DFT results

formula  system  theory  remark  reaction energy (each species adsorbed separately) [eV]
reaction Ir(EtCp)* + H* → Ir* + EtCpH* on Ir(111)  EtCpH: 1-ethylcyclopentadiene  optB88-vdW//rev-vdW-DF2  this method puts whole depositions too far uphill  1.10